Computed values

With r2SCAN+rVV10, we obtain for La4OsRhCl2 (P2/m) a mean Bader basin volume (La) of 24.3 Å³, a mean Bader basin volume (Os) of 32.1 Å³, a mean Bader basin volume (Rh) of 30.6 Å³ and a mean Bader basin volume (Cl) of 30.7 Å³.

With r2SCAN+rVV10, we obtain for Ca₃Y₂UAs₆ (C2/m) a mean Bader basin volume (Ca) of 14.1 Å³, a mean Bader basin volume (Y) of 15.6 Å³, a mean Bader basin volume (U) of 20.0 Å³ and a mean Bader basin volume (As) of 34.6 Å³.